Simulation summary

formula & space group & case & theory & remark & result \\
\hline
a-In–Ga–Zn–O with cation ratio In:Ga:Zn = 1:4:1 & - & O atom (bonded to 2 Ga and 1 Zn; 3.02 Å from the defect) at an O vacancy holding one H (charge -1; as H on metal; the missing O was bonded to 3 Ga and 1 Zn; nearest metals Ga at 1.5 Å, Ga at 1.8 Å, Zn at 2.2 Å, Ga at 2.4 Å and Zn at 3.4 Å) & HSE06 on r²SCAN geometries & such values missed their lab check; a learned potential made the glass; it may ionize in a larger cell; metals trap two of the electrons, and in HSE06 such forms are almost never as stable as charge +1 & oxygen-17 quadrupolar coupling C_Q 6.79 MHz \\
the first intermediate in the aqueous cleavage of the Si-N bond of Si(OH)3-NHSi(NH2)3 (a cluster model of silicon nitride) by HF with H3O⁺ & - & 3 further explicit waters, etchant at 1 mol/L, its parts already together, associative path; at this point: adduct & B3LYP-D4/C-PCM & - & Si-N bond distance (bond to the leaving group) 1.760 Å; interatomic distance between Si and F in the new bond 1.747 Å; ∠(new ligand–central atom–leaving group) 89 deg \\
low-cristobalite SiO2(101) (single-silanol coverage: 4.9 nm⁻²) & - & band of the Si-O stretch of O bonded to C and Si (mixed with the symmetric Si-C stretch of CH3 bonded to Si; one mode per cell) at the reacting site after the step O-H* + SiMe3(OEt) → O-SiMe2(OEt)* + CH4, 1.6 nm² cell & DFT (PBEsol) & the product may have lower forms & mean internuclear distance r of the bonds taking part in the stretch 1.700 Å \\
O_i near the a-HfO2/a-InGaZnO4 interface & - & 3.2 Å into the amorphous HfO2 from interface 2, bonded to 1 Hf + 1 O at charge +2, bonded to 1 Ga + 2 In + 1 Zn at charge -2 & HISS & one site in one model; the defect moves or rebonds away from this site; not converged with the cell's size; its depth differs with its charge; the same calculation in HSE06 missed its lab check & Et − Ev (+2/0), a-InGaZnO4 1.56 eV; Et − Ev (0/-2), a-InGaZnO4 2.35 eV \\
ZrN & Fm-3m & randomly distributed Cu_Zr substitutional defects, 2.9 per 100 lattice sites, or 6% of the Zr sites & DFT (PBEsol) & - & N(EF) 0.31 states/(eV atom) \\
CH2F2/Rh(100) & - & - & optB88-vdW//rev-vdW-DF2 & the same calculation in rev-vdW-DF2 missed its lab check & energy of adsorption (negative = exothermic) -0.29 eV; formation energy referenced to gas-phase HF, CH4 and H2 1.36 eV \\
bare monoclinic HfO2(-111) & - & Br atom (in Br3Si; bonded to Si, and to Hf of the surface; one of 2 alike) of reacted SiBr4 (split into Br3Si (on Hf and O) and Br (on Hf)), coverage 0.76 per nm² & PBEsol ΔSCF on r²SCAN+rVV10 geometries & not checked against measurements; other products may be lower & Br 3d5/2 core-level shift (CLS) from the line of Br bound to Si in gas-phase SiBr4 -0.68 eV \\
decomposition of surface-bound CH3CH2CHC to surface-bound CH3CHCHC and hydrogen adatom on Ir(100) & - & - & rev-vdW-DF2 & not checked against measurements & reaction energy at infinite separation of the adsorbed species -0.34 eV \\
ZnO & - & zinc-site cerium, charge +2, no free-carrier scattering, 1e20 defects/cm³, averaged over directions & PBEsol (partly with r²SCAN force constants) + T-matrix and Boltzmann transport & the same calculation in r2SCAN missed its lab check on dopants that give free carriers & lattice thermal conductivity κL at 300 K in the mass-only approximation for defect scattering 35.5 W/mK \\
a single Au adatom on Ta(110) under 1.5% of biaxial tension & - & - & DFT (PBEsol) & the same calculation in r2SCAN+rVV10 missed its lab check on metal adatoms & adatom binding energy relative to the free atom (negative = bound) -4.628 eV \\
Ni2Al3 & P-3m1 & Au migration by the vacancy mechanism, on Al's site, paired with a vacancy of Al & r2SCAN meta-GGA & not checked against measurements; the host rearranges differently round the pair and the lone vacancy; in the lowest pair an atom of Ni has filled the Al vacancy and left its own site empty & solute–vacancy binding enthalpy at 0 K (positive when the pair is bound) 0.23 eV \\
Ge-Ge bond cleavage by F⁻ in the germanium cluster model Ge(GeH3)(OH)2-GeH3 in water & - & 6 further explicit waters, etchant at 1 mol/L, associative path & r²SCAN-D4/SMD//B3LYP-D4 & this method missed its lab check & ΔG(separated reactants → reactant complex) at 25 °C 1.7 kJ mol⁻¹; G_rel of the 1st TS (forming Ge–F bond, 25 °C, zero at separated reactants) 36.1 kJ mol⁻¹; G_rel of the 1st intermediate (adduct, T = 25 °C, referenced to separated reactants) 32.7 kJ mol⁻¹; Gibbs free energy of TS2 (Ge–Ge bond cleavage) relative to the separated reactants at 25 °C 99.3 kJ mol⁻¹; relative free energy of the bond-cleaved second intermediate bearing a new group on its center (25 °C, sum of isolated reactants set to zero) 83.8 kJ mol⁻¹; G(TS3, H transfer) − G(isolated reactants) at 25 °C 88.2 kJ mol⁻¹ \\